Q: What does r²SCAN give for GaNi₄Fe₃ (space group Fmmm, orthorhombic)?
A: The net spin moment is 1.39 μ_B/atom.